First-principles data

Crystal & System & Theory & Average transverse effective charge Z*$_T$ of Sr [e] & Average transverse effective charge Z*$_T$ of Zr [e] & Average transverse effective charge Z*$_T$ of O [e] \\
\hline
polar orthorhombic (Pca21) ZrO2 with Sr on 3.12% of the cation sites and compensating vacancies on 1.56% of the O sites & (001) film at -1% biaxial strain, one quasi-random Zr31SrO63 cell & r²SCAN+rVV10 & 2.66 & 5.35 & -2.67 \\